Computed values

We ran DFT (r2SCAN) on a Zn atom (bonded to 5 O; to 4 O without the defect; 3.97 Å from the defect) at an O vacancy (charge +2; the missing O was bonded to 2 In and 1 Ga; nearest metals In at 2.1 Å, In at 2.5 Å, Ga at 2.6 Å, Ga at 3.2 Å and Zn at 3.6 Å) in low-density amorphous structure of InGaZnO4 at 5.53 grams per cubic centimetre (remark: not checked against measurements; a learned potential made the glass; includes a lasting rearrangement of the glass; without the cell's charged background, about 0.2 eV higher per unit of positive charge; with the core hole its sign may differ) and found that its initial-state contribution to the Zn 1s binding energy shift from the average over Zn atoms in the defect-free film is 0.04 eV and its initial-state contribution to the Zn 1s binding energy shift, referenced to the same atom with no defect present is 0.02 eV.